Within TM, Al on the Sc site (Al<sub>Sc</sub>) in B1 scandium monoselenide (1 in every 16 substituted) is found to have a density of states within about 0.4 eV of the Fermi energy of 0.549 states/eV per atom.
Nb on the W site (Nb<sub>W</sub>) in hexagonal tungsten carbide (space group P-6m2) (1 in every 18 substituted) was studied in HSEsol, where its density of states within about 0.4 eV of the Fermi energy equals 0.146 states/eV per atom.
Sb on the Bi site (Sb<sub>Bi</sub>) in Bi<sub>2</sub>FeO<sub>6</sub> (space group P4<sub>2</sub>/mnm) (1 in every 8 substituted) was studied in DFT-PBEsol, where its density of states within about 0.4 eV of the Fermi energy equals 0.371 states/eV per atom, its degree of spin polarisation around E<sub>F</sub> equals -4.97 %, its total magnetization of the cell equals 9.281 μ_B and its maximum local spin moment equals 2.447 μ_B.
Cd on the Al site (Cd<sub>Al</sub>) (next to 10 Al and 3 Co) in Al<sub>5</sub>Co<sub>2</sub> (space group P6<sub>3</sub>/mmc) (1 in every 20 substituted) was studied in DFT-HSE06, where its density of states within about 0.4 eV of the Fermi energy equals 0.224 states/eV per atom.
Within GFN1-xTB (tight binding), Pt<sub>4</sub>HfSe<sub>9</sub>Te (space group P3m1) (remark: doubtful: it relaxed to a cell whose proportions differ from the given one's by over 8%) is found to have a density of states within about 0.4 eV of the Fermi energy of 0.585 states/eV per atom.
Neutral Nb on the W site (Nb<sub>W</sub>) (site 2 of 2) in MoW<sub>2</sub>NbSe<sub>8</sub> (space group Cm) (supercell size: 24 atoms) was studied in optB88-vdW, where its density of states within about 0.4 eV of the Fermi energy equals 0.462 states/eV per atom.
A neutral Zn-site vacancy (V<sub>Zn</sub>) (site 3 of 5) in Zn<sub>7</sub>IrSr<sub>2</sub> (space group P-4m2) (supercell size: 30 atoms) was studied in DFT-PBEsol, where its density of states within about 0.4 eV of the Fermi energy equals 0.491 states/eV per atom.
Within DFT-r2SCAN, Pd on the Ni site (Pd<sub>Ni</sub>) in NiRh<sub>2</sub>Ti (space group P4/mmm) (1 in every 8 substituted) is found to have a density of states within about 0.4 eV of the Fermi energy of 0.837 states/eV per atom.
Ag<sub>4</sub>TiSc (space group P4/mmm) was studied in DFT-r2SCAN, where its density of states within about 0.4 eV of the Fermi energy equals 0.421 states/eV per atom, its degree of spin polarisation around E<sub>F</sub> equals 11.79 % and its maximum local spin moment equals 0.769 μ_B.
Within DFT-PBEsol, a neutral Te self-interstitial (Te<sub>i</sub>) in Hf<sub>3</sub>PTe<sub>3</sub> (space group P2<sub>1</sub>/m) (supercell size: 28 atoms) is found to have a density of states within about 0.4 eV of the Fermi energy of 0.395 states/eV per atom.
Sb on the Nb site (Sb<sub>Nb</sub>) in WC-type niobium nitride (1 in every 18 substituted) was studied in DFT-HSE06, where its density of states within about 0.4 eV of the Fermi energy equals 0.051 states/eV per atom.
Within SOGGA, Cu on the Pd site (Cu<sub>Pd</sub>) in L11 AgPd (space group R-3m) (1 in every 16 substituted) is found to have a density of states within about 0.4 eV of the Fermi energy of 0.475 states/eV per atom.
chromium gallium carbide MAX phase (space group P6<sub>3</sub>/mmc) was studied in WC, where its density of states within about 0.4 eV of the Fermi energy equals 0.913 states/eV per atom.
CuPd<sub>5</sub>ReTi (space group Immm) was studied in DFT-PBEsol, where its density of states within about 0.4 eV of the Fermi energy equals 1.259 states/eV per atom and its formation energy referenced to the I4/mmm phases of Ti<sub>2</sub>Pd<sub>5</sub>Cu and Re<sub>2</sub>Pd<sub>5</sub>Cu equals -13.33 meV atom⁻¹.
Within r2SCAN-L, Y2Au (space group Pnma) is found to have a density of states within about 0.4 eV of the Fermi energy of 0.850 states/eV per atom.
Within DFT-r2SCAN, Pt<sub>4</sub>ScCa<sub>2</sub>Si<sub>3</sub> (space group C222) is found to have a density of states within about 0.4 eV of the Fermi energy of 0.510 states/eV per atom.
Cu<sub>2</sub>AgO<sub>4</sub> (space group P-1) was studied in DFT-PBEsol, where its density of states within about 0.4 eV of the Fermi energy equals 0.460 states/eV per atom.
Within DFT-HSE06, In2ScAg3 (space group P4/mmm) is found to have a density of states within about 0.4 eV of the Fermi energy of 0.339 states/eV per atom.
Ga<sub>6</sub>Pt<sub>4</sub>La (space group P-6m2) was studied in DFT-r2SCAN, where its density of states within about 0.4 eV of the Fermi energy equals 0.365 states/eV per atom.
Within optB88-vdW, a neutral S vacancy (site 5 of 9) in Hf4ZrS9Te (space group P3m1) (45-atom cell) is found to have a density of states within about 0.4 eV of the Fermi energy of 0.297 states/eV per atom.
Sb on the Si site (Sb<sub>Si</sub>) in Pt<sub>3</sub>SrSi<sub>2</sub> (space group P6/mmm) (16.7% Sb substitution) was studied in DFT (LDA), where its density of states within about 0.4 eV of the Fermi energy equals 0.487 states/eV per atom.
Within DFT (LDA), Ge on the Al site (Ge<sub>Al</sub>) in AlV<sub>7</sub> (space group R-3m) (1 in every 4 substituted) is found to have a density of states within about 0.4 eV of the Fermi energy of 1.330 states/eV per atom.
Br substituting for Se (next to 3 Ta) in a sheet of VTaCSe2 (12.5% Br) was studied in DFT-HSE06, where its density of states within about 0.4 eV of the Fermi energy equals 0.218 states/eV per atom.
Ti on the Hf site (Ti<sub>Hf</sub>) in NiCoHf<sub>2</sub> (space group P4/mmm) (1 in every 16 substituted) was studied in HSEsol (remark: doubtful: the cells may differ in a second way, such as a distortion that only some of them made, so their differences needn't come from the stated change), where its density of states within about 0.4 eV of the Fermi energy equals 0.592 states/eV per atom.